Calculations on PtTa2Ti (space group Ama2, orthorhombic) with r2SCAN meta-GGA yield an interband ε2 at 3 eV of 15 and an interband ε2 at 5 eV of 11.
With r2SCAN meta-GGA, we obtain for Ir2Rh2CoCa2B4 (space group Fmmm, orthorhombic) a small-sphere absorption in water over the 400–700 nm range of 15 μm²/μm³ and a small-sphere absorption in water over the 700–1350 nm range of 4.6 μm²/μm³.
With r2SCAN meta-GGA, we obtain for Sr2LaZn9 (space group R-3m) a small-sphere absorption in water over the 400–700 nm range of 22 μm²/μm³ and a small-sphere absorption in water over the 700–1350 nm range of 3.2 μm²/μm³.
With r2SCAN meta-GGA, we obtain for Rb2Zn3O4 (space group C2/c) an energy separation ΔE to the next valence band of 0.00 eV.
With r2SCAN+rVV10, we obtain for GaTl2K3Br6 (space group C2/m, monoclinic) a mean atomic volume of 34.6 Å^3/atom.
Calculations on AuPtRhY (space group Pmmm, orthorhombic) with r2SCAN meta-GGA yield an elastic stiffness constant C44 of 89.3 GPa, an elastic stiffness constant C55 of 88.0 GPa and an elastic stiffness constant C66 of 72.5 GPa.
Calculations on SnMgLa2O6 (space group R-3, rhombohedral) with r2SCAN meta-GGA yield a hole effective mass in the ab plane of 2.7 m_e and a hole effective mass along [001] of 1.4 m_e.
With r2SCAN meta-GGA, we obtain for Ag2PdMg (space group P4/mmm, tetragonal) a Pd 4d partial density of states at the Fermi level per eV per Pd atom of 0.12 and an Ag 4d partial density of states at the Fermi level per eV per Ag atom of 0.033.
With r2SCAN meta-GGA, we obtain for Ir2LaO6 (space group P-31m, trigonal) a net spin moment of 0.00 μ_B/atom.
Calculations on CsGaSe2O8 (space group C2/m, monoclinic) with r2SCAN meta-GGA yield a formation energy of -1.24 eV/atom.
With r2SCAN meta-GGA, we obtain for AuCu4Ho (space group F-43m, cubic) a bulk modulus B0 of 135 GPa.
With r2SCAN+U, we obtain for PbFeB2O6 (space group R-3, rhombohedral) an absolute value of the spin moment μS at the Fe site (SOC included) of 4.02 Bohr magnetons and a net spin moment with SOC of 4.02 μB per formula unit.
With r2SCAN meta-GGA, we obtain for SnNbZr (space group I4/mmm, tetragonal) a DOS(EF) of 0.50 per eV per atom.
With r2SCAN meta-GGA, we obtain for MAX-phase GaV2N a CIELAB lightness L* of 76, a color coordinate a* of -1, a CIELAB b* of 2 and a CIELAB chroma C* of 2.
With r2SCAN meta-GGA, we obtain for Cu5AuZnGa2 (space group Cmc21) a DOS(EF) of 0.27 per eV per atom.
With r2SCAN meta-GGA, we obtain for PdMgCsF5 (space group Imma, orthorhombic) an energy separation ΔE to the next valence band of 0.92 eV.
Calculations on Na2Cs3Br5 (space group Immm, orthorhombic) with r2SCAN+rVV10 yield an E above hull of 23 meV/atom, a cohesion energy of 3.13 eV/atom and a volumetric mass density of 3.96 g/cm3.
With r2SCAN meta-GGA, we obtain for PdCuO2 (space group Pmna, orthorhombic) a net spin moment of 0.00 μ_B/atom.
Calculations on Mn6Ga2N (space group P4/mmm) with r2SCAN meta-GGA yield a modulus of the nitrogen nuclear quadrupole coupling e²Qq/h of 0.172 MHz and a highest nuclear quadrupole resonance frequency of nitrogen of 0.129 MHz.
With r2SCAN meta-GGA, we obtain for Mg4InGa5 (space group P4/mmm) a ħω_p (intraband, unscreened) of 8.61 eV, a smallest eigenvalue of the unscreened plasma frequency tensor of 7.42 eV, an energy of the lowest-lying plasmon of 12.88 eV, a plasmonic FOM (−Re ε/Im ε) at 633 nm of 1.5, a fraction of incident sunlight absorbed by an opaque specimen of 14 % and a daylight transmittance of a 10 nm film of 13 %.
Calculations on ZnRhBa2N (space group P4/mmm, tetragonal) with r2SCAN+rVV10 yield a nearest-neighbour bond length d(Rh–N) of 1.89 Å, a nearest-neighbour bond length d(Ba–N) of 2.86 Å and a nearest-neighbour bond length d(Ba–Zn) of 3.43 Å.
Calculations on the Mössbauer hyperfine parameters of 121Sb in Rh8GeSb2 (space group Immm, orthorhombic) with r2SCAN meta-GGA yield an isomer shift (IS) at the Sb site relative to InSb of 1.91 mm/s, a quadrupole coupling eQV_zz at the Sb site of 4.52 mm/s, an EFG Vzz (Sb) of -10.3 ×10²¹ V/m² and an asymmetry parameter of the electric field gradient at Sb of 0.68.
With r2SCAN meta-GGA, we obtain for Al2CaB28 (space group P1, triclinic) a per-atom electron population of the occupied Al(3p) states of 1.3, an Al 3p-band center vs. VBM (occupied states) of -7.59 eV, a per-atom electron population of the occupied B(2p) states of 2.4 and a B 2p-band center vs. VBM (occupied states) of -4.82 eV.
Calculations on Cu2AgSn (space group Fm-3m) with r2SCAN meta-GGA yield a small-sphere absorption in water over the 400–700 nm range of 13 μm²/μm³ and a small-sphere absorption in water over the 700–1350 nm range of 6.9 μm²/μm³.